hybrid DFT (HSE06) gives the H interstitial near the interfaces of a Hf$_{0.5}$Zr$_{0.5}$O$_{2}$/SiO$_{2}$/Si(001) gate stack (0.7 Å into the amorphous SiO2 from interface 1, the upper (001) face of Si against SiO2, bonded to 2 Si at charge +1, bonded to 1 Si at charge -1, Fermi level at the VBM of Si, against H2 molecules) (remark: one site in one model; not converged with the cell's size; its depth differs with its charge; not checked against measurements) a ΔE$_{f}$, charge state -1 of 2.00 eV.

RPBE ΔSCF on r2SCAN+rVV10 geometries gives a surface Ru atom (bonded to 9 Ru, and to Mo of the adsorbate; 1.1 Å below the adsorbate-free surface's top heavy atom) beside intact adsorbed Mo(C6H6)2 on Ru(0001), with a quarter layer of O in hcp hollows (2×2) (coverage 0.99 per nm²) (remark: its lab check passed, but had no case like this; partly dissociated, with a bond stretched by over 18%; at best metastable, as a reacted form is lower; a bond of the surface opens) an E$_{B}$(Ru 3d5/2) (E$_{F}$ = 0, calibrated to one experimental line) of 279.99 eV and a ruthenium 3d5/2 core-electron binding energy shift (ΔCEBE) from the same level in the substrate of 0.00 eV.

HISS predicts that Ni on Zr's site in monoclinic ZrO2 (space group P21/c) (net spin 2 μB at charge -2 and 1 μB at charge -3) (remark: the carrier changes its orbital on the way; one vibration describes it poorly; such barriers missed their lab check, and real ones can be far lower) has a classical e⁻ capture barrier (CCD curve crossing, q$_{initial}$ = -2) of 0.37 eV.

DD-r2SCAN predicts that a Ru-for-Ti substitution in rutile (TiO$_{2}$) (net spin 2 μB at charge 0 and 1 μB at charge -1) (remark: depends on the cell's size; such barriers missed their lab check, and real ones can be far lower) has an activation barrier for capture of an electron at charge 0, Marcus model of 0.11 eV.

DD-r2SCAN gives Al on Si's site next to F on O's site in ZrSiO4 (space group I41/amd) (in its lowest form at each charge) (remark: not checked against measurements) a (0/−) level relative to the valence band maximum of 6.86 eV, a pressure coefficient of the (0/-1) transition level relative to the valence band maximum of 32 meV/GPa and a pressure coefficient of the energy separation from the (0/-1) level up to the CBM of -5 meV/GPa.

hybrid DFT (HSE06) predicts that a Fe-for-Hf substitution in ordered Hf$_{0.5}$Zr$_{0.5}$O$_{2}$ (space group Pc, monoclinic) (net spin 4 μB at charge +2 and 5 μB at charge +1, in a metastable form at charge +2) (remark: the same atoms are lower as another defect; may be a broken-symmetry spin state; the spin is unsure; such energies were too low in their lab check) has a photon energy of vertical emission on electron capture at charge +2, if radiative of 4.01 eV.

DFT (r2SCAN) gives an O vacancy near the interface of ZrO2/SiO2 on Si(001) (0.8 Å into the amorphous SiO2 from interface 3, the second interface of SiO2 with ZrO2, at a site bonded to 1 Si + 2 Zr) (remark: one site in one model; a nearby site is lower; a lower state of another sort isn't counted; not converged with the cell's size; the same calculation in HSE06 missed its lab check) a spacing of the (q/q−1) and (q+1/q) charge transition levels, U_eff = ε(q/q−1) − ε(q+1/q), at q = +1 of -0.09 eV.

DFT-PBEsol gives the band of the skeletal bend at C bonded to three C and Ru (2 modes per cell) at the reacting site after the step O-H* + Ru(EtCp)(dmpd) → O-Ru(EtCp)* + Hdmpd (dmpd = 2,4-dimethylpentadienyl) on hydroxylated m-HfO$_{2}$($\bar{1}$11) with 2.3 terminal and 2.3 bridging OH groups per nm² (1.3 nm² cell) (remark: such values missed their lab check in r2SCAN+rVV10; the product may have lower forms) an intensity-weighted mean harmonic frequency of 606 cm^-1.

DFT (r2SCAN) gives an O atom (bonded to 4 In; 3.68 Å from the defect) at an O vacancy holding one H (charge +1; as H on metal; the missing O was bonded to 2 In and 2 Zn; nearest metals Zn at 1.9 Å, In at 2.1 Å, Zn at 2.6 Å, In at 3.0 Å and In at 3.6 Å) in In-Zn-O in the amorphous phase (In:Zn at. ratio 1:1) (remark: such values missed their lab check; a learned potential made the glass) a ¹⁷O quadrupole coupling C_Q (eQV_zz/h) of -2.51 MHz and a η$_{Q}$ of 0.88.

LAK on r2SCAN geometries gives an O atom (bonded to 1 In and 2 Zn; to 2 In and 2 Zn without the defect; 2.69 Å from the defect) at an O vacancy (charge +2; the missing O was bonded to 4 Zn; nearest metals Zn at 2.0 Å, Zn at 2.1 Å, Zn at 2.1 Å, Zn at 2.3 Å and Ga at 3.3 Å) in amorphous In-Ga-Zn oxide (In:Ga:Zn = 5:1:6) (remark: such values missed their lab check; a learned potential made the glass) a ¹⁷O quadrupole coupling C_Q (eQV_zz/h) of -4.86 MHz.

ωB97X-D3(BJ) gives gaseous VH(vinyl)3⁻ (triplet, rearranged, anion of: hydridotrivinylvanadium) a zero-point vibrational energy (ZPVE) of 3.465 eV.

RPBE//rev-vdW-DF2 predicts that the reaction Mo(CH2CHCH2)Cp(CO)2* + O* → MoCp(CO)2* + CH2CH(CH2)O* on Mo(111) (remark: this method puts whole depositions too far uphill) has a reaction energy relative to isolated adsorbed species, without coadsorbate interactions of 0.53 eV.

HSE06 ΔSCF on r2SCAN+rVV10 geometries predicts that an F atom (bonded to C; F-C 1.30 Å; one of 2 alike) of intact adsorbed hexafluorobutadiene on bare AlN (10$\bar{1}$0) substrate (coverage 1.08 per nm²) (remark: not checked against measurements; at best metastable, as a reacted form is lower) has a gas-phase-referenced F 1s CLS (C$_{4}$F$_{6}$, F bonded to C, F–C 1.31 Å) of -1.28 eV.

r2SCAN ΔSCF on r2SCAN+rVV10 geometries gives a Cl atom (in Cl3Ti; bonded to Ti) of the adsorbed product of the step TiCl4 → TiCl3* + Cl* on clean Al(111) (coverage 0.91 per nm²) (remark: not checked against measurements; the product may have lower forms) a BE(Cl 2p3/2) + Φ(adsorbate-free surface) − BE(Cl 2p3/2, Cl bonded to Ti in TiCl$_{4}$ gas) of -3.61 eV, a Cl 2p3/2 BE shift, initial-state part (adsorbate-free surface WF added, reference: Cl bonded to Ti in gas-phase TiCl$_{4}$) of -1.27 eV and a Cl 2p3/2 BE shift due to final-state effects, referenced to Cl bound to Ti in TiCl$_{4}$ vapor (WF of the adsorbate-free surface added to the BE) of -2.34 eV.

LAK with a full core hole on r2SCAN geometries gives an O atom (neighbours Ga at 1.87 Å (which has 5 O), Ga at 1.96 Å (5 O), Ga at 1.99 Å (5 O)) in amorphous In-Ga oxide (In:Ga = 1:5) (defect-free, quenched sample 4, 1 eV broadening, energy scale calibrated to ZnO's measured peak) (remark: such values missed their lab check; a learned potential made the glass) an O K-edge onset energy (σ = 0.25 Mb) of 532.16 eV, a center of mass of the O K-edge XAS spectrum between 528 and 548 eV of 538.98 eV, an oxygen K-edge absorption peak energy (1st of 3 peaks) of 534.2 eV, an energy of the 2nd of 3 maxima in the oxygen K-edge X-ray absorption spectrum of 540.0 eV and an energy of the 3rd of 3 peaks in the O K-edge XAS spectrum of 547.1 eV.

DFT (r2SCAN) predicts that an In atom (bonded to 4 O; 3.88 Å from the defect) at interstitial H (charge -1; as H on metal; nearest metals Ga at 1.5 Å, In at 2.3 Å, Ga at 3.4 Å, Ga at 3.7 Å and Zn at 3.8 Å) in In-Ga-Zn oxide (amorphous, 3:2:1 metal atomic ratio) (remark: such values missed their lab check, which had only other elements; a learned potential made the glass; usually not the lowest form at this charge; includes a lasting rearrangement of the glass) has a ¹¹⁵In quadrupole coupling C_Q (eQV_zz/h) of -137 MHz and a η$_{Q}$ of 0.33.